First-principles data

PET-OMat-S (machine-learned potential) run on Zn2InAl2(100) (space group I4/mmm), film thickness 9.9 Å finished: E_surf = 0.71 J/m2
r²SCAN run on Co2Al3 (space group I4/mmm) finished: average volume per atom = 12.2 Å³ per atom